Task: estimate the PBEsol result for In2Pd (space group I4/mcm, #140).
Answer: lowest optical phonon at the zone centre (negative if imaginary) 78.33 cm⁻¹

Task: estimate the PET-MAD-S 1.6 (machine-learned potential) result for Ta2N (space group P63/mmc, #194).
Answer: lowest optical phonon at the zone centre (negative if imaginary) 27.95 cm⁻¹

Task: estimate the MACE-MPA-0 (machine-learned potential) result for VYOSe2 (space group C2/m, #12).
Answer: lowest optical phonon at the zone centre (negative if imaginary) 60.58 cm⁻¹

Task: estimate the MACE-MPA-0 (machine-learned potential) result for Cd4HgSTe4 (space group R3m, #160) (+1.6% biaxial strain in (0001), no Poisson relaxation).
Answer: lowest optical phonon at the zone centre (negative if imaginary) 19.43 cm⁻¹

Task: estimate the r²SCAN result for SnYCsCl6 (space group P312, #149) (-2.25% biaxial strain in (0001), no Poisson relaxation).
Answer: lowest optical phonon at the zone centre (negative if imaginary) -30.46 cm⁻¹, mean electronic relative permittivity 2.801, long-wavelength refractive index (mean over directions) 1.674 and birefringence (extraordinary less ordinary index) -0.140

Q: What does BLYP give for AlIrMnTa (space group F-43m, #216) (uniaxial [111] strain of +1.5%)?
A: The lowest optical phonon at the zone centre (negative if imaginary) is 141.0 cm⁻¹.

Task: estimate the r²SCAN result for Y4PSb3 (space group Cmmm, #65).
Answer: lowest optical phonon at the zone centre (negative if imaginary) 74.58 cm⁻¹

Q: What does SevenNet-0 (machine-learned potential) give for Ga5P4As (space group R3m, #160) (fixed Ga5P4Sb cell)?
A: The lowest optical phonon at the zone centre (negative if imaginary) is 47.43 cm⁻¹.

Q: What does r²SCAN give for chalcopyrite CuBSe2 (space group I-42d, #122) (-3% isotropic strain within the (100) plane)?
A: The lowest optical phonon at the zone centre (negative if imaginary) is 68.41 cm⁻¹.

Q: What does PBEsol give for WGaCN (space group P3m1, #156)?
A: The lowest optical phonon at the zone centre (negative if imaginary) is 97.22 cm⁻¹.

Q: What does HSE06 give for Cd2PbS2Te (space group I-4m2)?
A: The lowest optical phonon at the zone centre (negative if imaginary) is 23.09 cm⁻¹.

Q: What does PET-MAD-S 1.6 (machine-learned potential) give for MgCdHgZnS4 (space group Pm)?
A: The lowest optical phonon at the zone centre (negative if imaginary) is 31.88 cm⁻¹.

Task: estimate the PET-OMAD-S (machine-learned potential) result for In2AuAsTe2 (space group I-4m2, #119).
Answer: lowest optical phonon at the zone centre (negative if imaginary) 24.88 cm⁻¹

Q: What does r²SCAN give for SrGeP2O8 (space group C2/m) (+0.5% uniaxial strain along [010])?
A: The lowest optical phonon at the zone centre (negative if imaginary) is 57.17 cm⁻¹, the mean electronic relative permittivity is 2.807 and the long-wavelength refractive index (mean over directions) is 1.675.

Q: What does PBEsol give for LiYCaS3 (space group C2/m, #12)?
A: The lowest optical phonon at the zone centre (negative if imaginary) is 89.93 cm⁻¹, the mean electronic relative permittivity is 6.084 and the long-wavelength refractive index (mean over directions) is 2.467.

Q: What does PBEsol give for In2CuLiTe4 (space group I-42m, #121)?
A: The lowest optical phonon at the zone centre (negative if imaginary) is 42.78 cm⁻¹.

Q: What does MACE-MPA-0 (machine-learned potential) give for Ni2AuW (space group I-4m2, #119)?
A: The lowest optical phonon at the zone centre (negative if imaginary) is 121.1 cm⁻¹.

Q: What does PBEsol give for AlZnBO4 (space group I-4, #82) (-0.8% isotropic strain within the (001) plane)?
A: The lowest optical phonon at the zone centre (negative if imaginary) is 182.8 cm⁻¹, the mean electronic relative permittivity is 3.177, the long-wavelength refractive index (mean over directions) is 1.782 and the birefringence (extraordinary less ordinary index) is -0.001.

Q: What does r²SCAN give for Li3Cl2At (space group Imm2, #44) (-2.4% isotropic strain within the (001) plane)?
A: The lowest optical phonon at the zone centre (negative if imaginary) is 55.09 cm⁻¹, the mean electronic relative permittivity is 2.911 and the long-wavelength refractive index (mean over directions) is 1.706.

Task: estimate the MACE-MPA-0 (machine-learned potential) result for WPdNi2 (space group I-4m2).
Answer: lowest optical phonon at the zone centre (negative if imaginary) 129.0 cm⁻¹

Q: What does WC give for AgY2Cd (space group P4/mmm, #123)?
A: The lowest optical phonon at the zone centre (negative if imaginary) is 74.78 cm⁻¹.

Task: estimate the PBEsol result for Sn4S3Se (space group P4/mmm, #123).
Answer: lowest optical phonon at the zone centre (negative if imaginary) -48.79 cm⁻¹

Q: What does PBEsol give for WBi6O12 (space group R-3, #148) (shear strain of +4.5% between the [1-100] and [11-20] directions)?
A: The lowest optical phonon at the zone centre (negative if imaginary) is 65.17 cm⁻¹, the mean electronic relative permittivity is 7.173 and the long-wavelength refractive index (mean over directions) is 2.678.

Q: What does PBEsol give for WNb5 (space group C2/m, #12)?
A: The lowest optical phonon at the zone centre (negative if imaginary) is 117.1 cm⁻¹.

Task: estimate the PBEsol result for BaHgPH (space group P4/nmm).
Answer: lowest optical phonon at the zone centre (negative if imaginary) 46.91 cm⁻¹

Q: What does r2SCAN+D3(BJ) give for H (space group Pa-3, #205) (pressure: 1 GPa) (remark: doubtful: two programs disagree under rVV10)?
A: The lowest optical phonon at the zone centre (negative if imaginary) is 118.2 cm⁻¹.

Task: estimate the HSE06 result for Bi2Au3La3SbH3 (space group R3, #146).
Answer: lowest optical phonon at the zone centre (negative if imaginary) 43.28 cm⁻¹

Q: What does SevenNet-l3i5 (machine-learned potential) give for AgPdZr4 (space group Cmmm, #65)?
A: The lowest optical phonon at the zone centre (negative if imaginary) is 54.62 cm⁻¹.

Q: What does PET-OMAD-S (machine-learned potential) give for PdNiGe (space group P4/nmm) (+1.5% biaxial strain in the (110) plane)?
A: The lowest optical phonon at the zone centre (negative if imaginary) is 80.49 cm⁻¹.

Task: estimate the r²SCAN result for ZnInYLa (space group F-43m, #216).
Answer: lowest optical phonon at the zone centre (negative if imaginary) 94.80 cm⁻¹

Q: What does PBEsol give for BiCu2Ca2As (space group P-6m2, #187)?
A: The lowest optical phonon at the zone centre (negative if imaginary) is -27.41 cm⁻¹.

Q: What does PBEsol give for Al3In2PAs4 (space group I-4m2, #119)?
A: The lowest optical phonon at the zone centre (negative if imaginary) is 46.59 cm⁻¹.